First-principles data

A C atom (bonded to H, 2 C and Pt, and to Ir of the surface) of intact adsorbed Pt(MeCp)Me3 on uncovered (111) face of iridium (coverage 0.98 × 10¹⁴ cm⁻²) was studied in r²SCAN on r²SCAN+rVV10 geometries, where its atoms-in-molecules (AIM) charge on C in the ground state equals -0.19 e, its Bader charge of C with the core hole (hole charge included) equals -1.04 e and its screening electrons gained by the adsorbate with the core hole (Bader count, which overstates charge transfer) equals 0.89.

C trapped at a vacancy in Co (Fm-3m) (ferromagnetic, C next to 5 Co) was studied in RPBE, where its q_Bader(C) equals -0.81 e, its carbon atomic volume V from Bader partitioning equals 9.0 Å^3, its C magnetic moment equals 0.12 Bohr magnetons and its total magnetic moment change ΔM with respect to the pristine host equals -4.3 Bohr magnetons.

A C atom (bonded to 3 H and Si; one of 3 alike) of intact adsorbed trimethyl(pyrrolidino)silane on hydroxylated (-111) surface of monoclinic HfO2 with 2.3 terminal and 2.3 bridging OH groups per nm² (coverage 0.76 × 10¹⁴ cm⁻²) was studied in r²SCAN on r²SCAN+rVV10 geometries, where its atoms-in-molecules (AIM) charge on C in the ground state equals -0.74 e, its Bader charge of C with the core hole (hole charge included) equals -1.40 e, its screening electrons gained by the adsorbate with the core hole (Bader count, which overstates charge transfer) equals 0.09 and its CLS_max − CLS_min for C 1s over like atoms (initial state) equals 0.21 eV.

Within r²SCAN on r²SCAN+rVV10 geometries, a C atom (bonded to 3 H and C; C-C 1.50 Å; one of 3 alike) of intact adsorbed Si(OEt)4 on uncovered (0001) face of ruthenium (coverage 0.99 × 10¹⁴ cm⁻²) is found to have an atoms-in-molecules (AIM) charge on C in the ground state of 0.01 e and a CLS_max − CLS_min for C 1s over like atoms (initial state) of 0.12 eV.